| Crystal | Symmetry | Case | Theory | Remark | Result |
|---|---|---|---|---|---|
| Ru4CuNi | P3m1 | - | r2SCAN+rVV10 | - | density of states within about 0.2 eV of the Fermi level 0.919 states/eV per atom |
| Fe2Co | P-3m1 | +2.4% biaxial strain in the (0001) plane, other dimensions held | DFT (PBEsol) | - | density of states within about 0.2 eV of the Fermi level 0.651 states/eV per atom; mean Fermi velocity 4.149 10⁵ m/s; spin polarisation near the Fermi level -49.48 %; largest spin moment on one atom 2.562 μB; magnetocrystalline anisotropy (positive for an easy axis) 0.054 meV/atom; magnetocrystalline anisotropy per volume (positive for an easy axis) 0.748 MJ/m³ |
| ordered HfCuSn0.5Si0.5As | P-4m2 | - | r2SCAN+SOC | - | density of states within about 0.2 eV of the Fermi level 0.143 states/eV per atom |
| KRuO3 | P2_1/m | - | r2SCAN+SOC | - | density of states within about 0.2 eV of the Fermi level 0.314 states/eV per atom; largest spin moment on one atom 0.630 μB; largest orbital moment on one atom, in size 0.023 μB |
| PbNb2S6 | P-31m | on the lattice of PbRu2S6 | DFT (r2SCAN) | - | density of states within about 0.2 eV of the Fermi level 0.517 states/eV per atom |
| TiZrCN | R3m | -0.8% uniaxial strain along [1-100] | DFT (PBEsol) | - | density of states within about 0.2 eV of the Fermi level 0.300 states/eV per atom; mean Fermi velocity 6.628 10⁵ m/s; energy relative to the unstrained cell 0.932 meV/atom; uniaxial stress, positive in tension -3.430 GPa |
| CrSi2-type TaGe2 | - | - | LDA+SOC | - | density of states within about 0.2 eV of the Fermi level 0.370 states/eV per atom |
| V5Pd | P4/mmm | +1.6% biaxial strain in the (001) plane, other dimensions held | DFT (PBEsol) | - | density of states within about 0.2 eV of the Fermi level 1.143 states/eV per atom; energy relative to the unstrained cell 8.740 meV/atom; mean in-plane stress, positive in tension 6.730 GPa |
| Mn2Co3Ge | P-3m1 | - | DFT (r2SCAN) | - | density of states within about 0.2 eV of the Fermi level 0.381 states/eV per atom; spin polarisation near the Fermi level 70.45 %; largest spin moment on one atom 3.188 μB |
| AgCu4Mg3Zn | Fmm2 | - | hybrid DFT (HSE06) | - | density of states within about 0.2 eV of the Fermi level 0.236 states/eV per atom |
| Ta2Al3 | C2/m | - | BEEF-vdW | - | density of states within about 0.2 eV of the Fermi level 0.441 states/eV per atom |
| TiS | P-6m2 | - | r2SCAN+rVV10 | - | density of states within about 0.2 eV of the Fermi level 0.163 states/eV per atom; mean Fermi velocity 2.523 10⁵ m/s |
| Hf2NbAl | Cmcm | -3% uniaxial strain along [001] | TASK | - | density of states within about 0.2 eV of the Fermi level 0.705 states/eV per atom |
| TaSe2 | R-3m | +0.8% uniaxial strain along [1-100] | DFT (LDA) | - | density of states within about 0.2 eV of the Fermi level 0.577 states/eV per atom; mean Fermi velocity 4.694 10⁵ m/s |
| α-Sr2VO4 | - | -1% biaxial strain in the (100) plane | DFT (PBEsol) | - | density of states within about 0.2 eV of the Fermi level 0.333 states/eV per atom; spin polarisation near the Fermi level 83.01 %; largest spin moment on one atom 0.740 μB; energy relative to the unstrained cell 2.634 meV/atom; mean in-plane stress, positive in tension -3.003 GPa |
| Co3Al4 | I4/mmm | +1.5% biaxial strain in the (001) plane, other dimensions held | DFT (r2SCAN) | - | density of states within about 0.2 eV of the Fermi level 0.251 states/eV per atom; spin polarisation near the Fermi level -4.26 %; largest spin moment on one atom 1.575 μB |
| Hf4ZrBN4 | I4/m | - | vdW-DF2 | - | density of states within about 0.2 eV of the Fermi level 0.265 states/eV per atom |
| TiMo5 | Cmmm | on the lattice of HfMo5 | hybrid DFT (HSE06) | - | density of states within about 0.2 eV of the Fermi level 0.406 states/eV per atom; shear modulus (Hill average) 106.1 GPa; Young's modulus (Hill average) 272.4 GPa; Poisson's ratio (Hill average) 0.283; longitudinal speed of sound in a polycrystal 6.234 km/s; transverse speed of sound in a polycrystal 3.427 km/s |
| YCoGa5 | P4/mmm | +0.75% biaxial strain in the (001) plane | vdW-DF-cx | - | density of states within about 0.2 eV of the Fermi level 0.279 states/eV per atom |
| B2 TiRu | - | +0.75% uniaxial strain along [111] | hybrid DFT (HSE06) | doubtful: the run may have ended in a false, metastable or unconverged electronic or spin state | density of states within about 0.2 eV of the Fermi level 0.148 states/eV per atom |
| Ti2Nb2IrCu | P4/mmm | - | AM05 | - | density of states within about 0.2 eV of the Fermi level 0.954 states/eV per atom |
| ZrCu3S4 | P-43m | -1.5% biaxial strain in the (001) plane | DFT (PBEsol) | - | density of states within about 0.2 eV of the Fermi level 0.916 states/eV per atom; energy relative to the unstrained cell 3.436 meV/atom; mean in-plane stress, positive in tension -1.531 GPa |
| Y3Tl | Pm-3m | - | DFT (r2SCAN) | - | density of states within about 0.2 eV of the Fermi level 1.499 states/eV per atom; mean Fermi velocity 2.319 10⁵ m/s |
| PdAu6 | R-3m | - | DFT (PBEsol) | - | density of states within about 0.2 eV of the Fermi level 0.296 states/eV per atom |